Relaxed structures from a DFT study of interstitial Li at the P core of the 90° Shockley partial in InP (F-43m)

They can include metastable forms and reference structures, such as a clean host or a free molecule. Learned potentials proposed many of the starting structures, and made any amorphous part.

The defect in the dipole's cell (In288LiP288, charge -2, net moment 1 μB), relaxed in r2SCAN:
577
Lattice="20.4103 -20.5032 0.021 22.9027 20.5032 -0.0398 0 0 16.707" pbc="T T T"
In 23.631 -16.676 0.014
P 23.521 -14.12 0.009
P 18.682 -10.679 0.01
P 25.861 -10.685 0.005
P 11.44 -10.644 0.014
In 21.095 -9.835 0.011
P 21.115 -7.28 0.016
P 28.247 -7.321 0.008
In 30.641 -6.494 0.014
In 8.948 -6.382 0.015
In 16.332 -6.39 0.004
In 23.524 -6.427 0.018
P 30.614 -3.961 0.003
P 23.634 -3.879 0.024
P 8.848 -3.827 0.019
P 16.469 -3.839 0.004
In 3.969 -2.999 0.004
In 18.914 -2.985 0.014
P 19.348 -0.452 0.009
In 1.142 0.412 -0.003
In 8.195 0.396 0.043
In 21.763 0.424 0.009
P 22.103 2.975 0.01
P 15.014 3.112 -0.006
In 24.544 3.822 0.023
In 32.058 3.821 0.036
In 17.389 3.913 0.01
P 24.624 6.386 0.003
P 31.964 6.387 0.007
P 17.446 6.457 0.007
In 27.057 7.206 0.003
In 19.841 7.288 -0.001
In 34.37 7.284 -0.022
P 12.645 9.81 -0.009
P 19.842 9.84 -0.008
P 27.07 9.778 -0.011
In 15.039 10.652 0.01
In 22.243 10.684 -0.015
In 29.483 10.652 -0.005
P 14.995 13.197 0.032
P 22.184 13.242 -0.028
P 29.443 13.219 -0.021
In 17.372 14.072 -0.019
In 24.591 14.084 -0.03
In 26.026 -2.975 0.06
In 32.936 -3 0.1
P 3.562 -0.458 0.069
P 26.713 -0.531 0.126
In 14.533 0.604 0.211
P 32.733 -0.441 0.269
In 12.052 0.598 1.479
P 29.095 -0.581 1.808
P 12.741 -3.726 1.937
In 12.665 -6.305 2.035
P 36.375 -0.454 2.004
In 40.907 0.447 2.03
P 11.437 3.043 2.027
In 28.274 3.668 2.049
In 6.773 3.89 2.039
In 9.083 7.288 2.039
P 20.839 16.641 2.04
In 23.23 17.495 2.043
P 22.894 20.046 2.043
P 17.647 -17.508 2.091
In 20.055 -16.662 2.099
P 19.929 -14.108 2.098
P 27.102 -14.067 2.075
In 22.333 -13.264 2.1
In 15.1 -13.223 2.102
P 15.062 -10.654 2.095
P 22.275 -10.713 2.1
P 29.459 -10.675 2.084
In 24.673 -9.865 2.103
In 31.861 -9.851 2.095
In 10.219 -9.779 2.111
In 17.485 -9.81 2.102
P 24.666 -7.326 2.107
P 31.833 -7.313 2.099
P 10.227 -7.191 2.102
P 17.51 -7.249 2.11
In 27.067 -6.514 2.111
In 19.936 -6.406 2.108
In 34.205 -6.426 2.125
P 27.088 -3.996 2.123
P 5.225 -3.838 2.105
P 20.064 -3.85 2.119
In 29.438 -3.082 2.071
In 22.49 -2.985 2.112
In 36.5 -3.015 2.081
In 7.645 -2.929 2.145
In 15.264 -2.929 2.07
P 15.891 -0.444 2.124
P 22.883 -0.447 2.114
In 4.803 0.418 2.138
In 18.262 0.428 2.119
In 25.343 0.365 2.058
P 25.769 2.923 2.082
P 33.272 2.891 2.145
P 4.412 2.965 2.077
P 18.521 2.985 2.093
In 20.923 3.845 2.096
In 35.69 3.835 2.084
In 13.798 3.951 2.058
P 28.29 6.279 2.057
P 21.016 6.406 2.086
P 35.589 6.403 2.066
P 13.85 6.485 2.086
In 30.704 7.191 2.099
In 16.251 7.286 2.095
In 23.425 7.257 2.085
P 16.241 9.833 2.099
P 23.445 9.82 2.074
P 30.718 9.783 2.08
In 18.635 10.677 2.079
In 25.861 10.664 2.071
P 18.579 13.229 2.067
P 25.816 13.23 2.063
In 20.969 14.086 2.061
In 28.23 14.103 2.07
P 34.135 -3.88 2.159
P 7.254 -0.388 2.263
In 34.009 0.336 2.333
Li 31.156 0.954 2.808
P 12.318 -0.428 3.863
In 11.635 -2.892 4.096
P 39.82 -0.433 4.148
In 37.427 0.463 4.115
P 14.936 2.975 4.128
In 10.281 3.942 4.125
P 10.273 6.483 4.129
In 27.071 7.212 4.128
P 27.095 9.795 4.145
P 22.174 13.223 4.15
In 24.579 14.071 4.148
P 24.443 16.628 4.138
In 19.654 17.512 4.136
P 21.25 -17.53 4.189
In 23.649 -16.672 4.192
P 16.321 -14.083 4.189
P 23.529 -14.118 4.189
In 25.923 -13.256 4.183
In 18.734 -13.241 4.19
P 11.427 -10.685 4.192
P 18.686 -10.685 4.187
P 25.872 -10.707 4.188
In 28.271 -9.863 4.184
In 13.838 -9.771 4.176
In 21.097 -9.838 4.19
P 21.118 -7.285 4.193
P 28.259 -7.329 4.197
P 13.85 -7.188 4.157
In 16.298 -6.369 4.194
In 23.523 -6.424 4.196
In 30.638 -6.45 4.171
In 9.025 -6.255 4.193
P 23.628 -3.875 4.205
P 30.618 -3.923 4.156
P 37.7 -3.881 4.158
P 16.402 -3.806 4.205
P 9.061 -3.648 4.203
In 3.942 -3.009 4.184
In 18.866 -2.97 4.198
In 26.041 -3.036 4.22
In 32.951 -2.944 4.226
P 3.564 -0.463 4.182
P 26.332 -0.49 4.238
In 1.162 0.421 4.162
In 14.711 0.401 4.203
In 21.73 0.432 4.207
P 29.475 2.811 4.153
P 22.11 2.977 4.178
P 36.939 2.994 4.17
P 7.893 3.098 4.15
In 17.326 3.837 4.172
In 24.554 3.816 4.156
In 39.35 3.863 4.153
P 31.925 6.289 4.189
P 17.417 6.398 4.177
P 24.637 6.386 4.16
In 34.335 7.231 4.159
In 12.666 7.308 4.172
In 19.816 7.25 4.172
P 12.647 9.846 4.168
P 19.829 9.808 4.163
In 15.041 10.683 4.179
In 22.229 10.665 4.161
In 29.51 10.697 4.157
P 14.996 13.229 4.186
P 29.509 13.283 4.151
In 17.383 14.074 4.157
P 19.306 -0.437 4.258
P 32.642 -0.436 4.296
In 28.774 0.24 4.302
In 31.997 3.692 4.266
In 8.375 0.58 4.392
In 10.857 0.587 5.665
P 36.256 -0.469 6.14
In 36.496 -3.018 6.228
In 40.949 0.44 6.245
P 11.45 3.035 6.186
In 28.205 3.774 6.22
In 13.84 3.865 6.232
P 13.848 6.422 6.239
P 28.26 6.351 6.229
P 35.573 6.388 6.25
In 23.426 7.241 6.247
In 9.085 7.279 6.231
P 23.441 9.805 6.246
P 30.711 9.792 6.245
In 25.858 10.644 6.232
P 18.585 13.209 6.238
P 25.807 13.209 6.232
In 20.973 14.078 6.242
In 28.218 14.079 6.231
P 20.848 16.634 6.228
In 23.238 17.498 6.235
P 22.949 20.056 6.243
P 17.652 -17.516 6.287
In 20.059 -16.661 6.284
P 19.933 -14.104 6.281
P 27.102 -14.075 6.285
In 22.338 -13.255 6.279
In 15.083 -13.232 6.271
P 15.053 -10.664 6.26
P 22.289 -10.699 6.279
P 29.464 -10.682 6.272
In 10.215 -9.786 6.277
In 17.477 -9.823 6.272
In 24.688 -9.833 6.27
In 31.856 -9.833 6.272
P 17.509 -7.265 6.268
P 24.702 -7.285 6.282
P 31.83 -7.295 6.259
P 10.224 -7.197 6.278
In 19.931 -6.415 6.278
In 27.105 -6.44 6.282
In 34.207 -6.429 6.291
In 12.66 -6.311 6.269
P 5.204 -3.868 6.262
P 20.055 -3.862 6.278
P 27.19 -3.902 6.303
P 34.136 -3.884 6.299
P 12.726 -3.727 6.278
In 22.476 -2.995 6.288
In 29.557 -2.964 6.27
In 7.611 -2.938 6.268
In 15.227 -2.915 6.316
P 22.847 -0.454 6.299
P 30.151 -0.525 6.26
P 7.008 -0.447 6.323
In 4.642 0.41 6.307
In 18.092 0.437 6.334
In 25.245 0.429 6.319
P 4.402 2.969 6.267
P 18.496 2.98 6.267
P 25.725 2.964 6.261
In 20.913 3.832 6.26
In 35.673 3.819 6.273
In 6.774 3.879 6.267
P 21.013 6.396 6.259
In 30.691 7.205 6.257
In 16.239 7.269 6.261
P 16.237 9.821 6.259
In 18.636 10.658 6.252
P 15.635 -0.378 6.433
In 33.825 0.36 6.403
P 33.26 2.894 6.382
P 10.587 -0.442 8.039
In 28.821 0.354 8.176
In 37.364 0.395 8.219
P 13.879 -7.244 8.334
P 30.751 -3.886 8.338
P 37.682 -3.92 8.311
In 11.263 -2.913 8.269
P 39.768 -0.456 8.315
P 29.351 2.906 8.332
P 36.915 2.936 8.348
P 7.952 2.971 8.331
P 15.02 3.111 8.345
In 39.319 3.849 8.334
In 10.31 3.892 8.284
P 10.271 6.437 8.309
P 24.618 6.394 8.347
In 27.047 7.22 8.326
In 34.303 7.221 8.332
In 12.667 7.264 8.322
P 12.648 9.805 8.32
P 19.844 9.833 8.347
P 27.065 9.788 8.329
In 15.037 10.657 8.346
In 22.248 10.67 8.34
In 29.482 10.65 8.335
P 22.186 13.229 8.333
P 29.442 13.218 8.327
In 17.379 14.039 8.322
In 24.595 14.071 8.327
P 24.467 16.63 8.322
In 19.633 17.489 8.313
P 21.254 -17.534 8.373
In 23.644 -16.667 8.374
P 16.297 -14.095 8.364
P 23.533 -14.109 8.368
In 18.715 -13.245 8.366
In 25.914 -13.208 8.357
P 11.414 -10.691 8.369
P 18.676 -10.685 8.365
P 25.88 -10.663 8.361
In 13.836 -9.816 8.354
In 21.091 -9.834 8.365
In 28.283 -9.824 8.355
P 21.116 -7.277 8.37
P 28.295 -7.279 8.366
In 8.946 -6.382 8.367
In 16.317 -6.404 8.362
In 23.526 -6.417 8.368
In 30.693 -6.431 8.358
P 16.454 -3.85 8.362
P 23.635 -3.863 8.378
P 8.848 -3.827 8.371
In 3.973 -3.004 8.366
In 18.896 -2.991 8.375
In 26.04 -2.989 8.363
P 3.583 -0.461 8.443
P 19.319 -0.456 8.374
P 26.383 -0.45 8.397
In 1.173 0.416 8.399
In 8.199 0.395 8.396
In 21.72 0.437 8.38
P 22.089 2.981 8.36
In 31.836 3.706 8.392
In 24.524 3.833 8.35
In 17.397 3.912 8.361
P 31.887 6.306 8.351
P 17.45 6.458 8.352
In 19.85 7.28 8.352
P 14.986 13.205 8.356
In 33.147 -3.074 8.505
In 14.544 0.602 8.567
P 33.895 -0.606 9.025
In 12.058 0.596 9.832
P 35.908 -0.621 10.067
P 12.74 -3.726 10.291
P 29.901 -0.494 10.3
P 17.659 -17.519 10.445
P 27.099 -14.072 10.429
In 15.033 -13.281 10.449
P 15.035 -10.699 10.448
P 22.29 -10.694 10.45
P 29.451 -10.691 10.439
In 31.861 -9.906 10.433
P 31.835 -7.378 10.426
In 27.111 -6.427 10.447
In 12.663 -6.305 10.388
P 27.194 -3.877 10.442
In 36.484 -3.121 10.402
In 29.595 -3.041 10.413
In 15.262 -2.928 10.429
In 40.869 0.431 10.417
P 4.418 2.961 10.434
P 11.442 3.041 10.377
In 35.537 3.697 10.399
In 28.163 3.812 10.417
In 6.777 3.886 10.393
In 13.803 3.95 10.407
P 35.514 6.302 10.41
P 21.022 6.405 10.447
P 28.249 6.38 10.43
P 13.852 6.484 10.432
In 30.686 7.213 10.44
In 9.08 7.275 10.392
In 16.254 7.285 10.44
P 16.238 9.832 10.441
P 23.448 9.811 10.434
P 30.711 9.799 10.427
In 18.634 10.671 10.435
In 25.865 10.653 10.428
P 18.571 13.223 10.428
P 25.82 13.22 10.42
In 20.965 14.076 10.419
In 28.232 14.096 10.423
P 20.83 16.631 10.407
In 23.223 17.489 10.404
P 22.866 20.039 10.416
In 20.062 -16.657 10.455
P 19.931 -14.103 10.45
In 22.336 -13.249 10.452
In 10.215 -9.778 10.459
In 17.461 -9.835 10.454
In 24.689 -9.828 10.451
P 17.5 -7.268 10.463
P 24.708 -7.278 10.453
P 10.226 -7.19 10.453
In 34.217 -6.554 10.51
In 19.926 -6.414 10.461
P 20.058 -3.855 10.474
P 5.231 -3.844 10.463
In 22.484 -2.984 10.467
In 7.648 -2.932 10.499
P 15.896 -0.442 10.49
P 22.845 -0.439 10.486
In 4.821 0.417 10.504
In 18.267 0.431 10.495
In 25.266 0.44 10.487
P 33.029 2.851 10.514
P 18.527 2.988 10.451
P 25.703 2.977 10.456
In 20.933 3.845 10.465
In 23.435 7.246 10.45
P 34.151 -4.027 10.612
P 7.267 -0.391 10.619
In 32.258 0.376 10.721
P 12.318 -0.426 12.219
P 39.564 -0.442 12.422
In 28.8 0.42 12.373
In 37.063 0.406 12.352
P 21.256 -17.534 12.538
In 23.652 -16.673 12.543
P 16.292 -14.113 12.528
P 23.523 -14.12 12.539
In 18.711 -13.256 12.534
In 25.916 -13.262 12.534
P 11.424 -10.685 12.539
P 18.68 -10.696 12.535
P 25.856 -10.714 12.537
In 28.251 -9.879 12.531
In 13.835 -9.774 12.525
In 21.093 -9.839 12.538
P 21.128 -7.282 12.54
P 28.229 -7.343 12.539
P 13.852 -7.189 12.508
In 30.643 -6.609 12.517
In 16.299 -6.369 12.546
In 23.534 -6.41 12.539
In 9.027 -6.253 12.545
P 30.61 -4.095 12.481
P 23.659 -3.856 12.544
P 37.66 -3.877 12.53
In 3.943 -3.014 12.538
In 26.071 -2.997 12.535
In 11.636 -2.89 12.45
P 3.561 -0.468 12.534
In 1.16 0.416 12.514
P 29.376 2.93 12.513
P 14.936 2.98 12.484
P 36.876 2.961 12.461
P 7.895 3.092 12.503
In 17.328 3.841 12.528
In 39.31 3.827 12.472
In 10.283 3.932 12.478
P 31.892 6.344 12.55
P 17.416 6.402 12.529
P 24.639 6.389 12.543
P 10.273 6.471 12.48
In 27.066 7.232 12.541
In 34.32 7.23 12.5
In 12.667 7.29 12.524
In 19.816 7.252 12.531
P 12.645 9.825 12.521
P 19.827 9.811 12.523
P 27.094 9.809 12.521
In 15.049 10.634 12.546
In 22.231 10.661 12.519
In 29.511 10.702 12.515
P 22.173 13.22 12.507
P 29.512 13.287 12.506
In 17.371 14.068 12.518
In 24.58 14.065 12.504
P 24.444 16.622 12.493
In 19.613 17.517 12.479
P 16.407 -3.806 12.56
P 9.064 -3.647 12.557
In 18.872 -2.968 12.558
P 19.328 -0.435 12.632
P 26.418 -0.449 12.578
In 14.709 0.407 12.561
In 21.762 0.429 12.618
P 22.111 2.978 12.558
In 24.55 3.819 12.577
In 31.866 3.762 12.592
P 15.004 13.172 12.58
In 32.923 -3.169 12.676
In 8.382 0.576 12.749
P 32.275 -0.679 13.135
In 10.86 0.586 14.025
P 30.283 -0.692 14.133
P 36.133 -0.471 14.542
In 40.838 0.426 14.506
P 11.45 3.034 14.543
P 22.871 20.059 14.55
P 17.631 -17.52 14.604
In 20.045 -16.67 14.619
P 19.922 -14.112 14.624
P 27.097 -14.082 14.634
In 22.329 -13.26 14.627
In 15.097 -13.219 14.616
P 15.063 -10.653 14.608
P 22.281 -10.703 14.628
P 29.454 -10.696 14.616
In 31.856 -9.877 14.634
In 10.223 -9.775 14.626
In 17.487 -9.816 14.622
In 24.68 -9.838 14.622
P 17.521 -7.257 14.618
P 24.692 -7.288 14.63
P 31.823 -7.344 14.638
P 10.229 -7.188 14.63
In 19.945 -6.409 14.627
In 27.092 -6.439 14.629
In 12.665 -6.304 14.62
P 5.206 -3.87 14.616
P 20.082 -3.855 14.627
P 12.729 -3.721 14.631
In 29.55 -3.161 14.56
In 22.508 -2.983 14.641
In 36.453 -3.03 14.617
In 7.613 -2.939 14.621
P 4.401 2.965 14.618
P 18.493 2.984 14.626
P 33.272 2.962 14.636
In 20.909 3.836 14.633
In 28.235 3.756 14.644
In 6.774 3.873 14.618
In 13.837 3.868 14.588
In 35.679 3.854 14.578
P 28.279 6.341 14.63
P 13.845 6.424 14.6
P 21.01 6.399 14.62
P 35.587 6.417 14.585
In 23.422 7.246 14.621
In 30.696 7.236 14.635
In 9.08 7.267 14.579
In 16.24 7.259 14.621
P 16.241 9.808 14.633
P 23.441 9.809 14.608
P 30.714 9.815 14.609
In 25.858 10.649 14.605
In 18.631 10.67 14.61
P 18.576 13.225 14.603
P 25.808 13.212 14.592
In 20.966 14.09 14.59
In 28.22 14.079 14.588
P 20.829 16.65 14.566
In 23.222 17.505 14.574
In 34.204 -6.491 14.68
P 27.138 -3.889 14.65
P 34.119 -3.948 14.749
In 15.231 -2.911 14.669
P 22.977 -0.456 14.672
P 7.009 -0.449 14.675
In 4.644 0.408 14.654
In 18.093 0.439 14.694
P 25.766 2.946 14.665
P 15.635 -0.373 14.789
In 25.447 0.381 14.786
In 33.772 0.442 14.864
P 10.582 -0.443 16.396
In 30.318 0.382 16.503
In 11.263 -2.913 16.624
P 39.766 -0.436 16.635
In 37.371 0.468 16.577
In 10.308 3.894 16.64
P 21.236 -17.537 16.713
P 16.314 -14.078 16.71
In 18.73 -13.238 16.716
In 25.903 -13.226 16.707
In 28.264 -9.857 16.701
In 13.863 -9.786 16.704
P 13.894 -7.22 16.684
P 37.673 -3.877 16.692
P 29.641 2.891 16.658
P 7.951 2.972 16.685
P 36.924 3.002 16.667
In 39.339 3.866 16.667
P 10.268 6.44 16.664
In 12.664 7.268 16.687
P 24.461 16.642 16.661
In 19.63 17.509 16.659
